Task: estimate the DFT (r2SCAN) result for interstitial hydrogen next to interstitial hydrogen (H_i–H_i) in cubic BN (space group F-43m) (charge 0, atom: N with 1 H at 0.99 Å and 3 B at 1.54 Å, 1.0 Å from the defect).
Answer: N Bader charge q (ground state) -1.87 e and change in N Bader charge relative to the perfect crystal 0.32 e

Q: What does r2SCAN on r2SCAN+rVV10 geometries give for an N atom (in FN; bonded to F, and to 2 Si of the surface) of reacted NF3 (split into FN (on Si) and 2 × F (on Si)) on H-terminated Si(100)-(2×1) (one H per dimer atom) (coverage 0.85 per nm²) (remark: other products may be lower; less sure, as electrons probably drifted into a level that the hole pulls down)?
A: The Bader charge of N with the core hole (hole charge included) is -1.01 e and the adsorbate's uptake of Bader electrons in response to core ionisation (overstates the charge transfer) is 0.55.

Task: estimate the r2SCAN on r2SCAN+rVV10 geometries result for an N atom (in C16H41N4Nb; bonded to H, 2 C and Nb; donating an H bond to O; N-C 1.48 to 1.50 Å, N-Nb 2.29 Å) of reacted Nb(NtBu)(NEt2)3 (turned into C16H41N4Nb (with H2 from the slab, on O)) on α-cristobalite SiO2(101) with 4.9 Q³ silanols/nm² (coverage 0.61 per nm²) (remark: other products may be lower).
Answer: ground-state QTAIM charge of N -1.24 e, Bader charge of N with the core hole (hole charge included) -1.21 e and adsorbate's uptake of Bader electrons in response to core ionisation (overstates the charge transfer) 0.12

Q: What does r2SCAN on r2SCAN+rVV10 geometries give for an N atom (in C6H18N3Si; bonded to 2 C and Si, and to Ru of the surface) of reacted SiH(NMe2)3 (split into C6H18N3Si (on Ru) and H (on Ru)) on bare RuAl(110) (coverage 1.00 per nm²) (remark: other products may be lower)?
A: The ground-state QTAIM charge of N is -1.40 e, the Bader charge of N with the core hole (hole charge included) is -1.28 e and the adsorbate's uptake of Bader electrons in response to core ionisation (overstates the charge transfer) is 0.67.

Q: What does DFT (r2SCAN) give for nitrogen trapped by the silicon vacancy in orthorhombic IrSi (space group Pnma) (N next to 4 Ir, host Ir displaced off the lattice sites)?
A: The q_Bader(N) is -0.83 e and the Bader atomic volume of nitrogen is 8.5 Å^3.

Task: estimate the r2SCAN on r2SCAN+rVV10 geometries result for an N atom (in C8H22MoN4; bonded to 2 C and Mo, and to W of the surface; N-C 1.44 to 1.46 Å, N-Mo 2.29 Å, N-surface W 2.14 Å; one of 2 alike) of reacted Mo(NMe2)4 (split into C8H22MoN4 (on W) and 2 × H (on W)) on bare W(110) (coverage 0.88 per nm²) (remark: other products may be lower).
Answer: ground-state QTAIM charge of N -1.21 e, Bader charge of N with the core hole (hole charge included) -1.21 e and adsorbate's uptake of Bader electrons in response to core ionisation (overstates the charge transfer) 0.88

Q: What does r2SCAN on r2SCAN+rVV10 geometries give for an N atom (in C9H24HfN3; bonded to 2 C and Hf; accepting an H bond from O) of the adsorbed product of the step O-H* + Hf(NEtMe)4 → O-Hf(NEtMe)3* + HNEtMe on hydroxylated bixbyite In2O3(111), with 3.4 bridging OH per nm² (coverage 0.56 per nm²) (remark: the product may have lower forms; less sure, as electrons probably drifted into a level that the hole pulls down)?
A: The Bader charge of N with the core hole (hole charge included) is -1.21 e and the adsorbate's uptake of Bader electrons in response to core ionisation (overstates the charge transfer) is 0.21.

Task: estimate the r2SCAN on r2SCAN+rVV10 geometries result for a surface N atom (bonded to Si, and to Mo of the adsorbate; accepting an H bond from N; level with the adsorbate-free surface's top heavy atom) beside the adsorbed product of the step N-MoF5* + N2H4 → N-MoF4(NHNH2)* + HF (earlier: MoF6 binds at N-H and loses F as HF) on β-Si3N4(0001) surface with 6.0 NH2 and 6.0 NH groups per nm² (coverage 0.67 per nm²) (remark: the product may have lower forms).
Answer: ground-state QTAIM charge of N -1.48 e and Bader charge of N with the core hole (hole charge included) -1.26 e

Task: estimate the r2SCAN on r2SCAN+rVV10 geometries result for a surface N atom (bonded to 3 Al, and to Si of the adsorbate; 0.2 Å above the adsorbate-free surface's top heavy atom) beside the adsorbed product of the step SiMe3(NMe2) → SiMe3* + NMe2* on clean AlN(10-10) slab (coverage 1.08 per nm²) (remark: the product may have lower forms).
Answer: ground-state QTAIM charge of N -2.38 e and Bader charge of N with the core hole (hole charge included) -1.78 e

Q: What does r2SCAN on r2SCAN+rVV10 geometries give for an N atom (in C2H6N; bonded to 2 C, and to Ga of the surface) of the adsorbed product of the step Ta(NMe2)5 → Ta(NMe2)4* + NMe2* on pristine surface of amorphous InGaZnO4 (coverage 0.86 per nm²) (remark: one small patch, and a learned potential made the glass; the product may have lower forms)?
A: The ground-state QTAIM charge of N is -1.24 e, the Bader charge of N with the core hole (hole charge included) is -1.17 e and the adsorbate's uptake of Bader electrons in response to core ionisation (overstates the charge transfer) is 0.27.

Task: estimate the r2SCAN on r2SCAN+rVV10 geometries result for an N atom (bonded to 3 Co of the surface) of reacted NF3 (split into N (on Co) and 3 × F (on Co)) on bare Co(0001) (coverage 1.19 per nm²) (remark: other products may be lower).
Answer: ground-state QTAIM charge of N -0.93 e, Bader charge of N with the core hole (hole charge included) -1.01 e, N atomic spin moment (ground state) 0.10 μ_B, μ_spin(N) with the core hole 0.25 μ_B and adsorbate's uptake of Bader electrons in response to core ionisation (overstates the charge transfer) 1.08

Task: estimate the DFT (r2SCAN) result for interstitial N atom at a coherent twin interface on the (111) plane of cubic Ru (space group Fm-3m).
Answer: Bader charge of N at the lowest-energy site in the fault -1.12 e, distance between nitrogen and its closest atom at the energetically most favorable site in the fault 1.957 Å, Q_Bader(N), far from the fault -1.12 e, distance between N and its closest neighboring atom, far from the fault 2.016 Å and V_rel (far from the fault) 7.1 Å^3

Q: What does DFT (r2SCAN) give for antimony replacing silicon (Sb_Si) in sinoite (N2OSi2) (charge -1, atom: N with 2 Si at 1.68 to 1.70 Å and 1 Sb at 2.07 Å, 2.1 Å from the defect)?
A: The N Bader charge q (ground state) is -2.11 e and the change in N Bader charge relative to the perfect crystal is 0.20 e.

Task: estimate the DFT (r2SCAN) result for a single N atom inserted into amorphous WSi2 (in one cell, at the highest saddle of the easiest endless path, with nearby atoms Si 1.79, Si 1.83, W 2.13, W 2.16 Å away) (remark: a learned potential made the glass).
Answer: partial charge on nitrogen from Bader analysis -1.98 e, approximate partial volume of N 6.5 Å^3 and largest single-atom displacement in the host matrix (species: Si) 0.82 Å

Q: What does r2SCAN on r2SCAN+rVV10 geometries give for an N atom (in C12H33HfN4; bonded to 2 C and Hf; one of 3 alike) of reacted Hf(NEtMe)4 (turned into C12H33HfN4 (with H from the slab, on O)) on a-Al2O3 functionalized with OH at 7.2 groups/nm² (coverage 0.45 per nm²) (remark: one small patch, and a learned potential made the glass; the surface is metastable, as it has a lower form; other products may be lower)?
A: The ground-state QTAIM charge of N is -1.30 e, the Bader charge of N with the core hole (hole charge included) is -1.21 e, the adsorbate's uptake of Bader electrons in response to core ionisation (overstates the charge transfer) is 0.07 and the CLS_max − CLS_min for N 1s over like atoms (initial state) is 0.21 eV.

Task: estimate the DFT (r2SCAN) result for N bound to a monovacancy in cubic Mo (space group Im-3m) (N next to 5 Mo).
Answer: q_Bader(N) -1.38 e and Bader atomic volume of nitrogen 10.0 Å^3

Task: estimate the r2SCAN on r2SCAN+rVV10 geometries result for an N atom (in C2H6N; bonded to 2 C, and to 2 Rh of the surface) of reacted Sn(NMe2)4 (split into C6H18N3Sn (on Rh) and C2H6N (on Rh)) on bare Rh(111) (coverage 1.01 per nm²) (remark: other products may be lower).
Answer: ground-state QTAIM charge of N -1.00 e, Bader charge of N with the core hole (hole charge included) -1.10 e and adsorbate's uptake of Bader electrons in response to core ionisation (overstates the charge transfer) 0.78

Q: What does DFT (r2SCAN) give for a substitutional nitrogen impurity next to interstitial fluorine (N_Ge–F_i) in α-Ge (at the measured lattice, charge 0, atom: N with 3 Ge at 1.94 to 1.96 Å and 1 F at 2.45 Å, part of the defect)?
A: The N Bader charge q (ground state) is -1.31 e.

Q: What does r2SCAN on r2SCAN+rVV10 geometries give for a surface N atom (bonded to 6 Ti; 2.2 Å below the surface's top heavy atom; one of 12 alike) of TiN(111), with a full layer of O in the places of the next N (remark: an idealized termination)?
A: The ground-state QTAIM charge of N is -1.77 e and the Bader charge of N with the core hole (hole charge included) is -1.49 e.

Q: What does r2SCAN on r2SCAN+rVV10 geometries give for an N atom (in N2; bonded to N, and to Ti of the surface) of reacted N2O (split into N2 (on Ti) and O (on Si and Ti)) on clean C54 TiSi2(001) surface (coverage 0.64 per nm²) (remark: the thin slab distorts; the surface is metastable, as it has a lower form; other products may be lower)?
A: The ground-state QTAIM charge of N is -0.47 e, the Bader charge of N with the core hole (hole charge included) is -0.87 e and the adsorbate's uptake of Bader electrons in response to core ionisation (overstates the charge transfer) is 1.02.

Q: What does r2SCAN on r2SCAN+rVV10 geometries give for an N atom (in C6H18HfN3; bonded to 2 C and Hf; accepting an H bond from O; one of 2 alike) of the adsorbed product of the step O-H* + Hf(NMe2)4 → O-Hf(NMe2)3* + HNMe2 on a-HfO2 functionalized with OH at 6.7 groups/nm² (coverage 0.84 per nm²) (remark: one small patch, and a learned potential made the glass; the product may have lower forms)?
A: The ground-state QTAIM charge of N is -1.28 e, the Bader charge of N with the core hole (hole charge included) is -1.20 e and the adsorbate's uptake of Bader electrons in response to core ionisation (overstates the charge transfer) is 0.19.

Q: What does DFT (r2SCAN) give for an N atom (bonded to 6 Ti at 2.08 to 2.16 Å; 3.0 Å from the defect's centre; 2.2 Å into the electrode from the electrode's outer plane) at an N vacancy (4.3 Å into the electrode from the electrode's outer plane) in a stack of amorphous HfO2 between TiN(001) electrodes with 5.2 more O per nm² (remark: one small model of the interface; the stack has a lower, rebuilt form; includes a wider rearrangement of the stack)?
A: The ground-state QTAIM charge of N is -1.84 e.

Task: estimate the DFT (r2SCAN) result for interstitial N in Pd (space group Fm-3m) (another low site, N next to 6 Pd, 1.96 Å from the nearest ideal Pd site) (remark: run without spin, though r2SCAN would give the crystal moments).
Answer: q_Bader(N) -0.70 e and Bader atomic volume of nitrogen 6.9 Å^3

Task: estimate the DFT (r2SCAN) result for an N atom (bonded to 1 N at 1.35 Å and 3 Ti at 1.94 to 2.20 Å; bonded to the added N; in the electrode's outer plane) at interstitial N (1.0 Å outside the electrode's outer plane) in a stack of TiN(001)/a-Al2O3/TiN(001) MIM structure with 5.2 added oxygen atoms per nm² (remark: one small model of the interface; the stack has a lower, rebuilt form; includes a wider rearrangement of the stack; atoms move off their sites).
Answer: ground-state QTAIM charge of N -1.03 e